Calculated properties

- In2SY2 (R-3m), (0001) in-plane biaxial strain of +2%, no out-of-plane cell relaxation: PBEsol lowest optical phonon at the zone centre (negative if imaginary) 44.73 cm⁻¹